{"formula": "Mn2Fe3Al4", "sg": "P-3m1", "xc": "DFT-r2SCAN", "largest local moment [Bohr magnetons]": 3.29, "magnetic polarization J [T]": 1.33, "unsigned degree of spin polarisation at EF [%]": 31, "magnetic energy difference ΔE = E_other − EFM (lowest-energy other order) [meV per magnetic atom]": 73}
{"formula": "hexagonal SiC (carborundum)", "sg": "P-6m2", "xc": "DFT-r2SCAN", "shear modulus [GPa]": 191, "modulus of elasticity in tension [GPa]": 444, "observed": "SiC (phase not stated): shear modulus 190 GPa (ceramic, approximate value); SiC (α, P63mc): Young's modulus 420 GPa (ceramic, pressureless sintered, about 96-99% dense, with sintering additives)"}
{"formula": "RbGa3F8", "sg": "P-1", "xc": "DFT-HSE06", "theoretical band-gap energy [eV]": 6.69}
{"formula": "CsGe2SiP3", "sg": "C2/m", "xc": "r2SCAN+rVV10", "net spin moment [μB/atom]": 0.00}
{"formula": "NiCr2O4", "sg": "Imma", "xc": "r2SCAN+U", "remark": "the magnetic order is undecided", "magnetic polarization J [T]": 0.00, "magnetic energy difference ΔE = E_other − EFM (lowest-energy other order) [meV per magnetic atom]": -50, "observed": "NiCr2O4 (phase not stated): saturation moment per atom 0.043 μB (4.2 K, at 7400 Oe, saturation magnetisation)"}
{"formula": "trigonal NaHf6TaC6Bi2", "sg": "P-3m1", "xc": "DFT-r2SCAN", "V/N [Å³/atom]": 15.3}
{"formula": "Cs2MgS3", "sg": "Cc", "xc": "DFT-HSE06", "theoretical band-gap energy [eV]": 3.35}
{"formula": "tetragonal KCrP", "sg": "P4/nmm", "case": "compare: mixture", "xc": "PBEsol against the same mixture relaxed again", "ΔE vs. competing-phase mixture (PBEsol) [meV/atom]": -30}
{"formula": "cubic ordered Hf0.25Zr0.75N", "sg": "Pm-3m", "xc": "DFT-r2SCAN", "formation energy per atom [eV atom⁻¹]": -1.92}
{"formula": "cubic Hf6Pd16Ga7 (100) surface", "sg": "Fm-3m", "xc": "DFT-r2SCAN", "work function Φ [eV]": 4.28}
{"formula": "triclinic Cd3Zn7Al4Se15", "sg": "P1", "case": "spin-restricted", "xc": "DFT-r2SCAN", "formation energy per atom [eV atom⁻¹]": -0.85}
{"formula": "tetragonal CoFeN2", "sg": "I-42d", "xc": "DFT-r2SCAN", "formation energy per atom [eV atom⁻¹]": 0.02}
{"formula": "orthorhombic NiGe", "sg": "Pnma", "case": "(101) surface, no spin", "xc": "DFT-r2SCAN", "work function Φ [eV]": 4.94}
{"formula": "monoclinic Ba2ThZrO6", "sg": "P2_1/c", "xc": "an optimally tuned hybrid with spin-orbit coupling", "theoretical band-gap energy [eV]": 5.85}
{"formula": "triclinic BaTi6O13 (barium hexatitanate)", "sg": "P-1", "case": "(11-2) facet", "xc": "DFT-r2SCAN", "surface energy σ [J/m²]": 0.79}
{"formula": "tetragonal Ti9Si5Te2", "sg": "P4_2/mcm", "xc": "DFT-r2SCAN", "largest local moment [Bohr magnetons]": 0.34, "magnetic polarization J [T]": 0.00, "unsigned degree of spin polarisation at EF [%]": 0.00, "magnetic energy difference ΔE = E_other − EFM (lowest-energy other order) [meV per magnetic atom]": -10}
{"formula": "orthorhombic InPO4 (indium orthophosphate)", "sg": "Imma", "xc": "DFT-HSE06", "theoretical band-gap energy [eV]": 5.08, "observed": "InPO4 (Cmcm): band gap 3.8 eV"}
{"formula": "Ag2HgGeTe4", "sg": "I-4", "xc": "r2SCAN+rVV10", "shear modulus [GPa]": 14, "modulus of elasticity in tension [GPa]": 37}
{"formula": "orthorhombic MgTi4C2N3", "sg": "Immm", "case": "Cu as a dilute alloying solute", "xc": "DFT-r2SCAN", "dissolution energy of copper [eV]": 3.68, "enthalpy of solution of Cu at saturation [eV]": 3.79, "V(cell with one Cu solute) − V(pristine cell) [Å^3]": 0.5, "heat of solution at saturation minus that from the element [eV]": 0.11}
{"formula": "tetragonal LiBaAgSnS4 (100) surface", "sg": "I-4", "xc": "r2SCAN+rVV10", "surface energy σ [J/m²]": 0.53}
{"formula": "monoclinic Ba4La8Fe8O29", "sg": "P2", "xc": "r2SCAN+U", "remark": "the magnetic order is undecided", "net spin moment [μB/atom]": 0.04}
{"formula": "GdSi23O47F", "sg": "P1", "xc": "DFT-r2SCAN", "formation energy per atom [eV atom⁻¹]": -3.03}
{"formula": "cubic LaNi7Pt24", "sg": "Pm-3m", "xc": "DFT-r2SCAN", "density ρ [g/cc]": 18.13, "E_hull (compound itself excluded from the hull) [meV/atom]": 104, "E_coh per atom [eV atom⁻¹]": 5.54, "density of states at the Fermi level [per eV per atom]": 0.99}
{"formula": "monoclinic Gd2Si2O7 (gadolinium disilicate)", "sg": "P2_1/c", "xc": "DFT-HSE06", "theoretical band-gap energy [eV]": 6.43}